## YMnPdSi2, (100) film, about 8 Å thick
GGA-PBEsol results
density of states within about 0.2 eV of the Fermi level: 0.865 states/eV per atom
spin polarisation near the Fermi level: -17.87 %
largest spin moment on one atom: 3.070 μB

## HfAu8 (I4/mmm)
r2SCAN meta-GGA results
formation energy: -0.2 eV/atom